{"compound": "clean Si(001)-2×1 terminated by a monolayer of P", "system": "neutral S atom on Si's site, 2.36 nm² cell", "method": "r2SCAN+rVV10", "remark": "this method missed its lab check; may include the trapping of the dopant's carrier", "energy of the atom in the third layer under a dimer row relative to the ninth layer [eV]": -0.26, "segregation energy from the ninth to the fourth atomic layer (under a dimer row), negative if favourable [eV]": -0.09, "segregation energy from the ninth to the sixth atomic layer, negative if favourable [eV]": -0.03}